- AuY<sub>8</sub>Ge<sub>5</sub> (space group I-4), neutral Au-on-Ge antisite defect (site 1 of 2), vs. pure elements, 28 atoms/cell: DFT-r2SCAN formation energy 1.02 eV
- RuZr<sub>5</sub>Sb<sub>3</sub> (space group P6<sub>3</sub>/mcm), neutral Ru-on-Zr antisite defect (7-fold site), vs. pure elements, 36 atoms/cell: r2SCAN+SOC (remark: doubtful: it includes the strain energy of another functional's geometry) formation energy 1.36 eV
- ZnMg<sub>11</sub>Ba (space group C2/m), neutral Ba monovacancy, vs. pure elements, 52 atoms/cell: DFT-PBEsol formation energy 2.75 eV
- Bi<sub>3</sub>Zn<sub>2</sub>Ca<sub>2</sub> (space group P-1), neutral Ca-on-Zn antisite defect (site 2 of 2), vs. pure elements, 28 atoms/cell: DFT-HSE06 (remark: doubtful: it includes the strain energy of another functional's geometry) formation energy -0.69 eV
- Fe<sub>2</sub>ScCP (space group Cmcm), neutral Fe monovacancy, vs. pure elements, 30 atoms/cell: DFT-HSE06 (remark: doubtful: it includes the strain energy of another functional's geometry) formation energy 1.10 eV
- LaGaSe2 (space group Pmn21), neutral Ga vacancy, 32-atom cell, from the pure elements: DFT-HSE06 (remark: doubtful: it includes the strain energy of another functional's geometry) formation energy 1.19 eV
- Ag<sub>5</sub>Pt<sub>7</sub> (space group P2/m), neutral Ag-on-Pt antisite defect (next to 5 Ag and 7 Pt), 24-atom simulation cell, Pt-rich chemical potentials: DFT-HSE06 (remark: doubtful: it includes the strain energy of another functional's geometry) formation energy -0.19 eV
- InHg<sub>2</sub>CuSe<sub>4</sub> (space group Cm), neutral In monovacancy, vs. pure elements, 32 atoms/cell: DFT-r2SCAN formation energy 2.87 eV
- ZnAgAu<sub>2</sub>Sc<sub>2</sub>Mg<sub>2</sub> (space group P-4m2), neutral Au monovacancy (site 2 of 2), vs. pure elements, 32 atoms/cell: mBEEF (remark: doubtful: it includes the strain energy of another functional's geometry) formation energy 2.58 eV
- IrWNbO<sub>9</sub> (space group P3), neutral H interstitial, vs. pure elements, 36 atoms/cell: DFT-HSE06 (remark: doubtful: it includes the strain energy of another functional's geometry) formation energy -2.29 eV
- Ga<sub>3</sub>InP<sub>2</sub>As<sub>2</sub> (space group Amm2), neutral P monovacancy (next to 4 Ga), vs. pure elements, 32 atoms/cell: DFT-r2SCAN formation energy 3.85 eV
- CuNiY (space group Pmma), neutral Y-on-Cu antisite defect, vs. pure elements, 24 atoms/cell: DFT (LDA) (remark: doubtful: it includes the strain energy of another functional's geometry) formation energy 0.85 eV